NH2 adsorbed on Si(100)-(2×1), with one NH2 and one H on each dimer, and every NH2 on the same side of the row, molecular adsorption, coverage 0.85 nm⁻² | r2SCAN+rVV10 (remark: at best metastable, as a reacted form is lower in r2SCAN+rVV10; a bond of the surface opens) | adsorption-induced deformation energy of the surface 2.00 eV | adsorbate contribution to the deformation energy 0.05 eV | interaction energy of the deformed adsorbate and surface -3.85 eV | ΔE_c,nl on adsorption (nonlocal dispersion term) -0.11 eV | ΔZPE_ads 0.18 eV | highest normal-mode wavenumber of the adsorbate in the harmonic approximation 3603 cm-1
(benzene)(1,3-cyclohexadiene)ruthenium adsorbed on amorphous SiO2 with 4.1 Si-CH3 per nm², molecular adsorption, coverage 0.69 nm⁻² | r2SCAN+rVV10 (remark: one small patch, and a learned potential made the glass) | adsorption-induced deformation energy of the surface 0.01 eV | adsorbate contribution to the deformation energy 0.01 eV | interaction energy of the deformed adsorbate and surface -0.61 eV | ΔE_c,nl on adsorption (nonlocal dispersion term) -0.43 eV
(2,4-dimethylpentadienyl)(ethylcyclopentadienyl)ruthenium adsorbed on hydroxylated α-Al2O3(0001), with 15.3 bridging OH per nm², coverage 0.73 per nm², intact | r2SCAN+rVV10 | adsorption-induced deformation energy of the surface 0.04 eV | adsorbate contribution to the deformation energy 0.06 eV | interaction energy of the deformed adsorbate and surface -1.15 eV | ΔE_c,nl on adsorption (nonlocal dispersion term) -0.64 eV
AlMe2Cl adsorbed on bare IrO2(110), coverage 0.83 per nm², intact | r2SCAN+rVV10 (remark: the thin slab distorts; at best metastable, as a reacted form is lower in r2SCAN+rVV10) | adsorption-induced deformation energy of the surface 0.27 eV | adsorbate contribution to the deformation energy 1.09 eV | interaction energy of the deformed adsorbate and surface -4.83 eV | ΔE_c,nl on adsorption (nonlocal dispersion term) -0.44 eV
HfCp(NMe2)3 adsorbed on amorphous HfO2 with 6.7 OH per nm², molecular adsorption, coverage 0.84 nm⁻² | r2SCAN+rVV10 (remark: one small patch, and a learned potential made the glass; at best metastable, as a reacted form is lower in r2SCAN+rVV10; a bond of the surface opens) | adsorption-induced deformation energy of the surface 1.06 eV | adsorbate contribution to the deformation energy 1.71 eV | interaction energy of the deformed adsorbate and surface -4.37 eV | ΔE_c,nl on adsorption (nonlocal dispersion term) -0.75 eV
SiMe3(NHSiMe3) adsorbed on W(110), with half a layer of O in threefold hollows (2×1), molecular adsorption, coverage 0.88 nm⁻² | r2SCAN+rVV10 | adsorption-induced deformation energy of the surface 0.01 eV | adsorbate contribution to the deformation energy 0.03 eV | interaction energy of the deformed adsorbate and surface -0.88 eV | ΔE_c,nl on adsorption (nonlocal dispersion term) -0.66 eV
OH adsorbed on bare rutile TiO2(110), coverage 0.87 per nm², intact | r2SCAN+rVV10 (remark: a self-trapped state could be lower; the gap nearly closes, so it's sensitive to the cell and method; a bond of the surface opens) | adsorption-induced deformation energy of the surface 2.08 eV | adsorbate contribution to the deformation energy 0.00 eV | interaction energy of the deformed adsorbate and surface -3.43 eV | ΔE_c,nl on adsorption (nonlocal dispersion term) -0.10 eV | ΔZPE_ads 0.12 eV | highest normal-mode wavenumber of the adsorbate in the harmonic approximation 3765 cm-1
1,3-dimethylimidazol-2-ylidene adsorbed on TiN(111), with a full layer of NH in the places of the next N, molecular adsorption, coverage 1.08 nm⁻² | r2SCAN+rVV10 (remark: an idealized termination) | adsorption-induced deformation energy of the surface 0.07 eV | adsorbate contribution to the deformation energy 0.01 eV | interaction energy of the deformed adsorbate and surface -0.71 eV | ΔE_c,nl on adsorption (nonlocal dispersion term) -0.43 eV
HBr adsorbed on the clean Cu(111) surface, molecular adsorption, coverage 1.14 nm⁻² | r2SCAN+rVV10 (remark: at best metastable, as a reacted form is lower in r2SCAN+rVV10) | adsorption-induced deformation energy of the surface 0.01 eV | adsorbate contribution to the deformation energy 0.00 eV | interaction energy of the deformed adsorbate and surface -0.32 eV | ΔE_c,nl on adsorption (nonlocal dispersion term) -0.18 eV | ΔZPE_ads 0.00 eV | highest normal-mode wavenumber of the adsorbate in the harmonic approximation 2471 cm-1
WF6 adsorbed on the clean Al(111) surface, molecular adsorption, coverage 0.91 nm⁻² | r2SCAN+rVV10 (remark: partly dissociated, with a bond stretched by over 18%; at best metastable, as a reacted form is lower in r2SCAN+rVV10) | adsorption-induced deformation energy of the surface 0.30 eV | adsorbate contribution to the deformation energy 5.79 eV | interaction energy of the deformed adsorbate and surface -7.47 eV | ΔE_c,nl on adsorption (nonlocal dispersion term) -0.32 eV
H2O/a-InGaZnO4, clean amorphous surface, molecular adsorption, coverage 0.86 nm⁻² | r2SCAN+rVV10 (remark: one small patch, and a learned potential made the glass; at best metastable, as a reacted form is lower in r2SCAN+rVV10) | adsorption-induced deformation energy of the surface 0.31 eV | adsorbate contribution to the deformation energy 0.14 eV | interaction energy of the deformed adsorbate and surface -1.90 eV | ΔE_c,nl on adsorption (nonlocal dispersion term) -0.10 eV | ΔZPE_ads 0.09 eV | highest normal-mode wavenumber of the adsorbate in the harmonic approximation 3829 cm-1
SiCl4 on Cl-terminated Ge(111), all top-layer Ge dangling bonds capped by Cl, molecular adsorption, coverage 0.80 nm⁻² | r2SCAN+rVV10 | adsorption-induced deformation energy of the surface 0.00 eV | adsorbate contribution to the deformation energy 0.00 eV | interaction energy of the deformed adsorbate and surface -0.29 eV | ΔE_c,nl on adsorption (nonlocal dispersion term) -0.22 eV | ΔZPE_ads 0.01 eV | highest normal-mode wavenumber of the adsorbate in the harmonic approximation 615 cm-1